a-InGaZnO (In:Ga:Zn = 3:1:2), O atom (neighbours Ga at 1.85 Å (which has 4 O), Zn at 1.92 Å (3 O), In at 2.05 Å (5 O), Zn at 2.49 Å (6 O); 2.87 Å from the defect) at an O vacancy holding one H (charge +1; as H on metal; the missing O was bonded to 1 In and 2 Zn; nearest metals Zn at 1.9 Å, Zn at 2.0 Å, In at 2.1 Å, In at 3.3 Å and Ga at 3.4 Å) by HSE06 ΔSCF on r²SCAN geometries (remark: not checked against measurements; a learned potential made the glass; without the cell's charged background, about 0.2 eV higher per unit of positive charge) -> core-electron binding energy shift ΔCEBE of O 1s from the O mean in the defect-free film 0.59 eV
shorted MFM stack of RuAl(110)/o-ZrO₂(001) (Pca21)/RuAl(110), 8 cation planes thick, CsCl-type RuAl strained to fit the film, abrupt single-domain model, polarization counted from cubic fluorite, polarized from bottom to top, with one O moved from the film's outermost layer into the electrode at the top interface, one per 80 Å², neutral cell, planes counted from the interface that the polarization points away from by r²SCAN+rVV10 (remark: not checked against measurements) -> PDOS of cation plane 7 at the Fermi level 0.0049 per eV per cation, PDOS of cation plane 8 at the Fermi level 0.094 per eV per cation
breaking of the Si–N bond in the SiCN model compound Si(CH₃)(OH)₂-NHSiH₃ by HF combined with HCl under aqueous conditions, 3 further explicit waters, etchant at 1 mol/L, its parts already together, associative path by ωB97M-V/SMD//B3LYP-D4 (remark: this method missed its lab check) -> Gibbs free energy of the reactant complex relative to the separated reactants at 25 °C -1.7 kJ mol⁻¹, relative Gibbs energy of TS1 (Si-F bond forming and H transfer, 25 °C, separated reactants taken as zero) 21.4 kJ mol⁻¹, ΔG of the adduct intermediate with respect to the separate reactants at 25 °C -12.1 kJ mol⁻¹, Gibbs energy ΔG of the post-reactive complex relative to the reactants at infinite separation (25 °C) -79.8 kJ mol⁻¹
Sn-substituted Pca2₁ HfO₂, 6.25% of cation sites, clamped to the polar phase's (111) plane at -2% biaxial strain, in its own lowest orientation, one quasi-random Hf30Sn2O64 cell by r²SCAN+rVV10 (remark: not checked against measurements) -> shortest lattice parameter of the pseudocubic cell 4.986 Å, pseudocubic lattice parameter b_pc, with a_pc ≤ b_pc ≤ c_pc 5.003 Å, largest pseudocubic lattice parameter 5.188 Å
a-InGaZnO (In:Ga:Zn = 1:1:2), Zn atom (bonded to 4 O; 3.62 Å from the defect) at an O vacancy (charge +2; the missing O was bonded to 2 Ga and 1 Zn; nearest metals Zn at 2.6 Å, Ga at 2.9 Å, Ga at 3.0 Å, Zn at 3.1 Å and Zn at 3.2 Å) by LAK on r²SCAN geometries (remark: such values missed their lab check; a learned potential made the glass; includes a lasting rearrangement of the glass) -> ⁶⁷Zn C_Q -8.8 MHz
aminated m-HfO₂(001) with 3.8 bridging NH₂/nm² and 3.8 bridging OH/nm², O atom (bonded to H and O; accepting an H bond from N, donating an H bond to O) of intact adsorbed H2O2, coverage 0.95 per nm² by PBEsol ΔSCF on r²SCAN+rVV10 geometries (remark: not checked against measurements; the surface is metastable, as it has a lower form; less sure, as electrons probably drifted into a level that the hole pulls down) -> chemical shift ΔE_b of the O 1s photoelectron line, referred to O attached to H and a second O in gas-phase H₂O₂ -3.32 eV
O diffusion along the coincidence interface of Cu(001) with TiN(001), matched at 13:9 surface cells, rotated by 33.7°, TiN strained by 1.5% and 1.5% by DFT-PBEsol (remark: the same calculation in r2SCAN missed its lab check; an idealized interface) -> Q along [110] (formation + migration) 1.06 eV, Q along [-110] (formation + migration) 1.06 eV, change in diffusion activation energy from bulk to boundary (direction of lowest activation energy) 0.49 eV, E_a,gb(min) − E_a,bulk + ΔE_seg -1.51 eV
wurtzite-structure GaN with 33.3% of its cation sites occupied by Lu, (0001) film at -1% biaxial strain, one quasi-random Ga32Lu16N48 cell, lowest unconstrained path found for polarization reversal in 48 formula units by HSE06 on r²SCAN+rVV10 geometries -> calculated energy gap (at the transition state) 3.0 eV
surface reaction SiH₂Cl₂* → SiHCl₂* + H* over MnP-structured RhSi(011), Si-terminated, axes b < a < c, with a preadsorbed F density of 10.1 per nm², 1.58 nm² cell by optB88-vdW//rev-vdW-DF2 (remark: the same calculation in rev-vdW-DF2 missed its lab check on clean surfaces' barriers; the surface itself rearranges; the layer rearranges into a lower form than its reference; the layer has a lower arrangement that the search missed; counts from the reactant's rearranged layer; may include a further rebuilding of the surface) -> activation energy from the adsorbed reactant 0.13 eV
MoCl₅ precursor or reactant on an unpassivated β-Si₃N₄(0001) surface, coverage 0.67 per nm², intact by r²SCAN+rVV10 (remark: partly dissociated, with a bond stretched by over 18%; the gap nearly closes, so it's sensitive to the cell and method; the surface is metastable, as it has a lower form; at best metastable, as a reacted form is lower in r2SCAN+rVV10) -> E_def(surface) 3.11 eV, ΔE_def of the adsorbate 3.07 eV, ΔE_int of the deformed adsorbate and slab -9.60 eV, E_ads,nl (nonlocal dispersion part of the adsorption energy) -0.69 eV, change in vibrational zero-point energy (ZPE) due to adsorption 0.05 eV, highest harmonic wavenumber of the adsorbate 451 cm^-1
amorphous In-Zn oxide (In:Zn = 1:2), O atom (bonded to 4 Zn; 3.22 Å from the defect) at an O vacancy holding one H (charge -1; as H on metal; the missing O was bonded to 4 Zn; nearest metals Zn at 1.7 Å, Zn at 1.7 Å, Zn at 1.9 Å, Zn at 2.3 Å and Zn at 3.2 Å) by HSE06 on r²SCAN geometries (remark: such values missed their lab check; a learned potential made the glass; it may ionize in a larger cell; metals trap two of the electrons, and in HSE06 such forms are almost never as stable as charge +1; the sign means little, as η is near 1) -> ¹⁷O QCC (C_Q) -1.17 MHz
loss of CO from Mn(SiH₃)(CO)₄ to give Mn(SiH₃)(CO)₃ in the gas phase by PBE0-D3(BJ)//ωB97X-D3(BJ) (remark: not checked against measurements; the double hybrid and the other functionals disagree; a ground state's spin is unsure) -> 0 K bond dissociation energy 1.53 eV
a-InGaZnO (In:Ga:Zn = 1:4:1), O atom (bonded to 2 Ga and 1 Zn; 2.86 Å from the defect) at an O vacancy (charge +2; the missing O was bonded to 2 Ga and 2 Zn; nearest metals Ga at 2.0 Å, Zn at 2.4 Å, Ga at 2.8 Å, Zn at 2.9 Å and Zn at 3.3 Å) by HSE06 on r²SCAN geometries (remark: such values missed their lab check; a learned potential made the glass) -> ¹⁷O QCC (C_Q) 6.28 MHz
a-InGaZnO (In:Ga:Zn = 10:1:1), O atom (bonded to 3 In and 1 Ga; 3.09 Å from the defect) at an O vacancy (charge 0; the missing O was bonded to 2 In and 1 Ga; nearest metals Ga at 1.5 Å, In at 1.6 Å, In at 2.3 Å, In at 3.2 Å and In at 3.5 Å) by HSE06 on r²SCAN geometries (remark: such values missed their lab check; a learned potential made the glass) -> ¹⁷O QCC (C_Q) -3.69 MHz
amorphous InGaZnO4 (cooled at 3 K/ps), O atom (of those within 4 Å) whose 1s level changes most at an O vacancy (charge 0) by r²SCAN with a full core hole (remark: such values missed their lab check; a learned potential made the glass; some sites may ionize in a larger cell; some sites include a lasting rearrangement of the glass) -> centroid of the O K-edge X-ray absorption spectrum from 528 to 548 eV, broadened by 1 eV, aligned to the experimental peak of ZnO and averaged over the 5 O sites coordinated by 1 In and 2 Ga 538.82 eV, center of gravity of the O K-edge absorption from 528 to 548 eV (mean of the 6 sites coordinated to 1 In, 1 Ga and 1 Zn, with 1 eV broadening, energy scale calibrated to the measured ZnO peak) 538.62 eV, avg. O K-edge XAS ΔE_onset (31 sites, ref. same atom without defect) -0.36 eV, ΔE_onset (O K-edge XAS, same atom with defect minus without, min over 31 sites) -1.20 eV, edge-onset shift ΔE in the O K-edge absorption spectrum versus the same atom in the defect-free host, highest of 31 sites 0.23 eV, 1σ spread in the O K-edge onset shift across 31 sites 0.30 eV
an extra Co atom in amorphous Ta2O5, charge 0, mean over cells by DFT-r2SCAN (remark: a learned potential made the glass; charge or spin leaves the guest in some cells; an electronic state is unsure) -> Bader charge of Co at the migration saddle point 0.82 e, N↑ − N↓ at the saddle point of migration 1 Bohr magnetons, d_NN(Co) at the migration transition state 1.96 Å, elastic strain energy of the glass network at the migration transition state 1.04 eV